formula & space group & case & functional & remark & net spin moment [Bohr magnetons per atom] & observed \\
\hline
Ba$_{2}$TiMnSb$_{4}$ & I$\bar{4}$m2, #119 & - & PBEsol & doubtful & 0.38 & - \\
VSeS & P$\bar{6}$m2, #187 & - & optB86b-vdW & - & 0.27 & - \\
MnAu$_{2}$ & I4/mmm, #139 & - & PBEsol & - & 1.34 & saturation moment per atom = 1.16 μB (tetragonal, in a saturating field, field-induced ferromagnetic state, extrapolated to infinite field and 0 K, magnetization) \\
VZrS$_{2}$Se$_{2}$ & - & ultrathin sheet & WC & - & 0.17 & - \\
CaCu5-type LaNi5 & P6/mmm & - & r²SCAN & - & 0.27 & - \\
LiCr$_{3}$O$_{8}$ & Pnnm, #58 & under uniaxial strain of +2% in the [001] direction, other dimensions fixed & r2SCAN0 & not the ground state & 0.25 & - \\
Co7Ir3 & P3m1 & - & r²SCAN & - & 1.46 & - \\
CoNi$_{2}$Pd & I$\bar{4}$m2, #119 & - & PBEsol & - & 0.84 & - \\
GaCoO$_{3}$ & Pm$\bar{3}$m, #221 & at the lattice parameters of InCoO$_{3}$ & PBEsol & doubtful & 0.35 & - \\
CaEuAl8 & Cmmm & - & PBE+U & - & 0.70 & - \\
fcc iron & Fm$\bar{3}$m, #225 & - & PBEsol & not the ground state & 0.43 & Fe (fcc, Fm-3m): saturation moment per atom = 2.5 μB (film, metastable fcc, epitaxial, high-spin, lattice constant 3.65 A) \\
TaV$_{2}$O$_{6}$ & P4$_{2}$nm, #102 & - & PBE+U & - & 0.33 & - \\